a neutral S atom interacting with a neutral W atom in vacuum (lowest electronic state found, unrestricted calculation) was studied in scalar-relativistic r2SCAN, where its net number of unpaired spins at a separation of 0.6 Å equals 0.00, its net number of unpaired spins at a separation of 0.7 Å equals 2, its net number of unpaired spins at a separation of 0.8 Å equals 0.00, its net number of unpaired spins at a separation of 0.9 Å equals 0.00, its net number of unpaired spins at a separation of 1 Å equals 0.00 and its net number of unpaired spins at a separation of 1.1 Å equals 0.00.

Within r2SCAN+rVV10, an antiparallel bilayer of HfSe2 with its upper layer shifted 1/6 of the cell's long diagonal from AbC CbA stacking (under a vertical pressure of 1 GPa, sites lettered from the bottom, anions in capitals, AbC AcB is at 1/3) (remark: not checked against measurements) is found to have a H − H(AbC AcB) of 62.51 meV per unit cell, a vdW gap d<sub>vdW</sub> (atomic plane to atomic plane) of 3.332 angstrom and an electrostatic potential of the top vacuum region relative to the bottom one of 17.4 mV.

Within RPBE//rev-vdW-DF2, the elementary step CH<sub>2</sub>CH* + O* → C<sub>2</sub>H<sub>2</sub>* + OH* on Ru(10-15) (remark: not checked against measurements) is found to have a reaction energy relative to isolated adsorbed species, without coadsorbate interactions of -0.27 eV.

Within transition-state theory on r2SCAN+rVV10, the reaction O-H* + MoO2Br2 → O-MoO2Br* + HBr at a full inhibitor layer of aniline (bound by aniline + OH* → C6H6N* + H2O; 4.5 per nm²) on amorphous Al2O3 with 7.2 OH per nm² (1.11 nm² cell, gas at 10 Pa) (remark: not checked against measurements; from a constrained structure, not a true saddle; one patch of a glass that a learned potential made; the slab has a lower form; the top may be a constrained point on the way into the layer; with estimated vibrations) is found to have a log₁₀ of the Arrhenius prefactor for the surface reaction starting from the adsorbed state, in s⁻¹, at 400 °C of 12.2 and a log k (base 10, k in s⁻¹) for the surface reaction from the adsorbed state at 400 °C of 0.2.

Ir on Zr's site in ZrO2 in Pca21 was studied in DD-RSH-CAM, where its lowest value of q among the stable charge states equals -3 e.

Within LAK on r2SCAN geometries, an O atom (bonded to 4 In; to 4 In and 1 Zn without the defect; 2.88 Å from the defect) at interstitial H (charge +1; as a hydroxyl; nearest metals Zn at 2.6 Å, Ga at 2.6 Å, Zn at 2.7 Å, In at 2.8 Å and In at 3.2 Å) in amorphous InGaZnO4 (cooled at 3 K/ps) (remark: such values missed their lab check; a learned potential made the glass; includes a lasting rearrangement of the glass; the sign means little, as η is near 1) is found to have a ¹⁷O quadrupole coupling C_Q (eQV_zz/h) of 1.55 MHz.

The ligand transfer F* + AlCl(CH3)2 → Cl* + AlF(CH3)2, which hands Cl to a top Al atom (originally bonded to 6 F) on α-AlF3(01-12) at its sixfold site (1.92 nm² cell) was studied in r2SCAN+rVV10 (remark: not checked against measurements), where its E<sub>ads</sub> before reaction (negative = bound) equals -2.34 eV, its ΔE<sub>rxn</sub> (separated reactants → separated products) equals 0.13 eV, its reaction energy from the separated reactants to the adsorbed products, before desorption equals -2.74 eV and its reaction energy of the product desorption step equals 2.87 eV.

Within scalar-relativistic Hartree-Fock, a neutral Be atom interacting with a neutral Pb atom in vacuum (lowest state found, impact parameter b = 0, vs. E<sub>cm</sub>) (remark: not checked against measurements) is found to have a r<sub>min</sub> at 300 eV of 0.624 angstrom, a r<sub>min</sub> at 1000 eV of 0.4069 angstrom and a r<sub>min</sub> at 3000 eV of 0.2598 angstrom.